DFT results

Within LAK on r²SCAN geometries, a Zn atom (with a share of the trapped electrons; neighbours O at 1.95, 2.04 and 2.06 Å; nearest metal Zn at 2.46 Å; 1.81 Å from the defect) at an O vacancy (charge 0; the missing O was bonded to 4 Zn; nearest metals Zn at 1.7 Å, Zn at 1.7 Å, Zn at 1.8 Å, Zn at 2.4 Å and Zn at 3.2 Å) in indium zinc oxide (amorphous, 1 In per 5 Zn) (remark: such values missed their lab check; a learned potential made the glass) is found to have a ⁶⁷Zn NQCC (C_Q) of 17.2 MHz and an EFG asymmetry parameter η of 0.77.
Within LAK on r²SCAN geometries, a Zn atom (bonded to 4 O; 3.30 Å from the defect) at an O vacancy holding one H (charge +1; as H on metal; the missing O was bonded to 3 In and 2 Zn; nearest metals Zn at 1.9 Å, In at 2.1 Å, In at 2.5 Å, In at 2.7 Å and Zn at 2.7 Å) in indium zinc oxide (amorphous, 1 In per 2 Zn) (remark: such values missed their lab check; a learned potential made the glass) is found to have a ⁶⁷Zn NQCC (C_Q) of -9.0 MHz.
Within HSE06 on r²SCAN geometries, a Zn atom (bonded to 4 O; 3.12 Å from the defect) at two interstitial H from a split H2 (charge 0; as one H on metal and a hydroxyl; the metals nearest to either H are Zn at 1.6 Å, Zn at 2.3 Å, Zn at 2.4 Å, Zn at 2.4 Å and Zn at 2.6 Å) in indium zinc oxide (amorphous, 1 In per 3 Zn) (remark: such values missed their lab check; a learned potential made the glass) is found to have a ⁶⁷Zn NQCC (C_Q) of -15.8 MHz.
Within LAK on r²SCAN geometries, a Zn atom (bonded to 4 O; 2.33 Å from the defect) at an O vacancy (charge +2; the missing O was bonded to 1 Ga and 3 Zn; nearest metals Zn at 2.3 Å, Zn at 2.4 Å, Zn at 2.7 Å, Ga at 3.0 Å and Ga at 3.5 Å) in gallium zinc oxide (amorphous, 1 Ga per 2 Zn) (remark: such values missed their lab check; a learned potential made the glass) is found to have a ⁶⁷Zn NQCC (C_Q) of -25.3 MHz.
Within HSE06 on r²SCAN geometries, a Zn atom (bonded to 4 O at 1.94 to 2.07 Å) (the higher in coupling of 2 such) in gallium zinc oxide (amorphous, 1 Ga per 5 Zn) (quenched, defect-free, sample ID 4) (remark: such values missed their lab check; a learned potential made the glass) is found to have a ⁶⁷Zn NQCC (C_Q) of 23.8 MHz.
A Zn atom (bonded to 4 O; 2.51 Å from the defect) at interstitial H (charge -1; as H on metal; nearest metals In at 1.8 Å, Ga at 1.9 Å, Zn at 2.5 Å, Zn at 3.2 Å and In at 3.3 Å) in amorphous In-Ga-Zn-O (In:Ga:Zn = 2:1:3) was studied in r2SCAN meta-GGA (remark: such values missed their lab check; a learned potential made the glass; usually not the lowest form at this charge; includes a lasting rearrangement of the glass), where its ⁶⁷Zn NQCC (C_Q) equals 22.4 MHz and its EFG asymmetry parameter η equals 0.63.
A Zn atom (bonded to 4 O at 1.95 to 2.07 Å) (the lower in coupling of 2 such) in indium zinc oxide (amorphous, 1 In per 1 Zn) (quenched, defect-free, sample ID 5) was studied in r2SCAN meta-GGA (remark: such values missed their lab check; a learned potential made the glass), where its ⁶⁷Zn NQCC (C_Q) equals -22.8 MHz and its EFG asymmetry parameter η equals 0.32.
A Zn atom (bonded to 5 O; to 4 O without the defect; 2.56 Å from the defect) at interstitial H (charge -1; as a hydroxyl; nearest metals Zn at 2.6 Å, Ga at 2.6 Å, Zn at 2.7 Å, Zn at 2.8 Å and Ga at 2.9 Å) in gallium zinc oxide (amorphous, 1 Ga per 1 Zn) was studied in HSE06 on r²SCAN geometries (remark: such values missed their lab check; a learned potential made the glass; metals trap two of the electrons), where its ⁶⁷Zn NQCC (C_Q) equals -22.8 MHz.
Within LAK on r²SCAN geometries, a Zn atom (bonded to 4 O; 3.93 Å from the defect) at an O vacancy with one H 2.5 Å away (charge -1; as H on metal; the missing O was bonded to 4 In; the metals nearest to the vacant site are In at 1.6 Å, In at 1.9 Å, In at 2.4 Å, In at 2.6 Å and Zn at 3.6 Å) in indium zinc oxide (amorphous, 2 In per 1 Zn) (remark: such values missed their lab check; a learned potential made the glass; it may ionize in a larger cell; metals trap two of the electrons, and in HSE06 such forms are almost never as stable as charge +1) is found to have a ⁶⁷Zn NQCC (C_Q) of -13.7 MHz.
A Zn atom (bonded to 5 O; 2.29 Å from the defect) at an O vacancy with one H 3.7 Å away (charge -1; as H on metal; the missing O was bonded to 1 Ga and 3 Zn; the metals nearest to the vacant site are Ga at 1.3 Å, Ga at 1.7 Å, Zn at 2.3 Å, Zn at 3.3 Å and Zn at 3.4 Å) in amorphous In-Ga-Zn-O (In:Ga:Zn = 1:3:6) was studied in HSE06 on r²SCAN geometries (remark: such values missed their lab check; a learned potential made the glass; metals trap two of the electrons, and in HSE06 such forms are almost never as stable as charge +1), where its ⁶⁷Zn NQCC (C_Q) equals 18.4 MHz.